Simulation summary

Q: What does RPBE//rev-vdW-DF2 give for the reaction Rh(EtCp)(cod)* → Rh(cod)* + (EtCp)* on Rh(111) precovered with 7.6 O per nm² (1.57 nm² cell, cod: 1,5-cyclooctadiene) (remark: the layer has a lower arrangement that the search missed; the layer rearranges into a higher form than its reference, and a lower one may exist; the search may have missed a lower arrangement of the layer; the clean surface's value is doubtful; the saddle is mainly another motion than the bond's breaking; it binds differently on the clean surface)?
A: The transition-state destabilisation relative to the clean surface, both energies referenced to the gas (positive = less stable) is 0.98 eV.

Task: estimate the RPBE//rev-vdW-DF2 result for the reaction CH3CH2I* → CH3CHI* + H* on Mo(110) precovered with 10.7 O per nm² (1.12 nm² cell) (remark: the layer has a lower arrangement that the search missed; the layer rearranges into a higher form than its reference, and a lower one may exist; the clean surface's value is doubtful; further bonds break past the saddle).
Answer: transition-state destabilisation relative to the clean surface, both energies referenced to the gas (positive = less stable) 1.17 eV

Q: What does RPBE//rev-vdW-DF2 give for the reaction SiH3CH3* → CH3* + SiH3* on Si-terminated tetragonal MoSi2(112) precovered with 4.0 PF3 per nm² (1.24 nm² cell) (remark: the layer has a lower arrangement that the search missed; counts from the reactant's rearranged layer; the top may be too high, as its layer is in a higher form than the reactant's; the search may have missed a lower arrangement of the layer; the clean surface was searched harder than the layer; only an estimate, as no saddle converged; it binds differently on the clean surface)?
A: The transition-state destabilisation relative to the clean surface, both energies referenced to the gas (positive = less stable) is 0.39 eV.

Task: estimate the rev-vdW-DF2 result for CH3CH(CH3)OH* → CH3C(CH3)OH* + H* on Ru(0001) at a precoverage of 1.3 COD per nm² (1.59 nm² cell, cod: 1,5-cyclooctadiene) (remark: this method missed its lab check on clean surfaces' barriers; the clean surface's cell may differ in width).
Answer: transition-state destabilisation relative to the clean surface, both energies referenced to the gas (positive = less stable) 0.16 eV

Q: What does r2SCAN+rVV10//rev-vdW-DF2 give for the reaction Ru(tmm)(CO)3* → Ru(tmm)(CO)2* + CO* on Al-terminated RuAl(100) precovered with 5.0 C2H5 per nm² (1.61 nm² cell, tmm: trimethylenemethane) (remark: the same calculation in rev-vdW-DF2 missed its lab check on clean surfaces' barriers; DFT didn't follow the whole path; it binds differently on the clean surface)?
A: The transition-state destabilisation relative to the clean surface, both energies referenced to the gas (positive = less stable) is 2.71 eV.

Task: estimate the optB88-vdW//rev-vdW-DF2 result for the reaction Ir(EtCp)(cod)* → Ir(cod)* + (EtCp)* on Ir(211) precovered with 7.7 CO per nm² (1.82 nm² cell, cod: 1,5-cyclooctadiene) (remark: the same calculation in rev-vdW-DF2 missed its lab check on clean surfaces' barriers; the clean surface was searched harder than the layer; DFT didn't follow the whole path; it binds differently on the clean surface).
Answer: transition-state destabilisation relative to the clean surface, both energies referenced to the gas (positive = less stable) 2.54 eV

Task: estimate the r2SCAN+rVV10//rev-vdW-DF2 result for the SiCl4* → SiCl3* + Cl* elementary reaction on Si-terminated IrSi ((011) facet, axes b < a < c) with an P precoverage of 10.2 per nm² (cell cross-section 1.57 nm^2) (remark: the same calculation in rev-vdW-DF2 missed its lab check on clean surfaces' barriers; DFT didn't follow the whole path; it binds differently on the clean surface).
Answer: transition-state destabilisation relative to the clean surface, both energies referenced to the gas (positive = less stable) 0.07 eV

Task: estimate the optB88-vdW//rev-vdW-DF2 result for the reaction Co(acac)3* → Co(acac)2* + acac* on Si-terminated CoSi2(111) precovered with 4.0 Si per nm² (1.49 nm² cell, acac: acetylacetonate) (remark: the same calculation in rev-vdW-DF2 missed its lab check on clean surfaces' barriers; DFT didn't follow the whole path; it binds differently on the clean surface; the clean surface's cell may differ in width; the clean surface's value is doubtful).
Answer: transition-state destabilisation relative to the clean surface, both energies referenced to the gas (positive = less stable) -0.91 eV

Q: What does optB88-vdW//rev-vdW-DF2 give for the surface reaction AlCl3(ads) → AlCl2(ads) + Cl(ads) on Al/Sc-terminated Al3Sc(111) initially covered with N(CH3)2 at 4.3 per nm² (cell cross-section 1.16 nm^2) (remark: the same calculation in rev-vdW-DF2 missed its lab check on clean surfaces' barriers; the saddle has no imaginary mode on a rigid slab; the surface itself rearranges; it binds differently on the clean surface)?
A: The transition-state destabilisation relative to the clean surface, both energies referenced to the gas (positive = less stable) is 0.64 eV.

Q: What does optB88-vdW//rev-vdW-DF2 give for the reaction H2O* + O* → 2 OH* on Si-terminated Mo3Si(110) precovered with 11.8 O per nm² (cell cross-section 1.35 nm^2) (remark: the same calculation in rev-vdW-DF2 missed its lab check on clean surfaces' barriers; the layer has a lower arrangement that the search missed; the surface itself rearranges; the layer rearranges into a higher form than its reference, and a lower one may exist; the top lies below the separated reactants or products)?
A: The transition-state destabilisation relative to the clean surface, both energies referenced to the gas (positive = less stable) is -0.20 eV.

Task: estimate the r2SCAN+rVV10//rev-vdW-DF2 result for the reaction SiH3N(CH3)2* → SiH2N(CH3)2* + H* on Si-terminated PtSi(011) (axes b < a < c) precovered with 3.8 CH2CHCH2 per nm² (cell cross-section 1.58 nm^2) (remark: the same calculation in rev-vdW-DF2 missed its lab check on clean surfaces' barriers; it binds differently on the clean surface).
Answer: transition-state destabilisation relative to the clean surface, both energies referenced to the gas (positive = less stable) 1.11 eV

Q: What does RPBE//rev-vdW-DF2 give for the reaction TiCpCl3* → TiCpCl2* + Cl* on Si-terminated C54-TiSi2(111) precovered with 13.9 H per nm² (cell cross-section 1.36 nm^2) (remark: the surface itself rearranges; may include a further rebuilding of the surface; it binds differently on the clean surface)?
A: The transition-state destabilisation relative to the clean surface, both energies referenced to the gas (positive = less stable) is 0.23 eV.

Task: estimate the optB88-vdW//rev-vdW-DF2 result for the reaction WOF4* + H* → WOF3* + HF* on Si-terminated tetragonal WSi2(112) precovered with 7.2 H per nm² (cell cross-section 1.24 nm^2) (remark: the same calculation in rev-vdW-DF2 missed its lab check on clean surfaces' barriers; it binds differently on the clean surface).
Answer: transition-state destabilisation relative to the clean surface, both energies referenced to the gas (positive = less stable) 0.21 eV

Task: estimate the r2SCAN+rVV10//rev-vdW-DF2 result for the surface reaction TaF5_ad → TaF4_ad + F_ad on Si-terminated TaSi2(10-12) in the presence of 7.9 coadsorbed Cl per nm² (cell cross-section 1.53 nm^2) (remark: the same calculation in rev-vdW-DF2 missed its lab check on clean surfaces' barriers; the surface itself rearranges; counts from the reactant's rearranged layer; the top may be too high, as its layer is in a higher form than the reactant's; may include a further rebuilding of the surface; it binds differently on the clean surface).
Answer: transition-state destabilisation relative to the clean surface, both energies referenced to the gas (positive = less stable) 1.71 eV

Q: What does RPBE//rev-vdW-DF2 give for adsorbed OH splitting into H* and O* on the Ni/Si-terminated NiSi (111) facet precovered with 13.0 O per nm² (cell cross-section 1.16 nm^2) (remark: the layer has a lower arrangement that the search missed; the surface itself rearranges; the layer rearranges into a lower form than its reference; may include a further rebuilding of the surface)?
A: The transition-state destabilisation relative to the clean surface, both energies referenced to the gas (positive = less stable) is 0.06 eV.

Q: What does r2SCAN+rVV10//rev-vdW-DF2 give for the reaction Ni(iPr-amd)2* → Ni(CH3CH(CH2)NC(CH3)NCH(CH3)CH3)(iPr-amd)* + H* on Al/Ni-terminated NiAl(110) precovered with 21.9 Ni per nm² (1.64 nm² cell, iPr-amd: N,N'-diisopropylacetamidinate) (remark: the same calculation in rev-vdW-DF2 missed its lab check on clean surfaces' barriers; the barrier may be far too high, as the path may not begin at the reactant's lowest pose; the surface itself rearranges; may include the slab's own magnetism; the program warned about an electronic state; the clean surface was searched harder than the layer; it binds differently on the clean surface)?
A: The transition-state destabilisation relative to the clean surface, both energies referenced to the gas (positive = less stable) is -2.11 eV.